First-principles data

chromium(III) chloride (CrCl₃), nanosheet by LDA+U -> conduction band minimum below the vacuum level 5.04 eV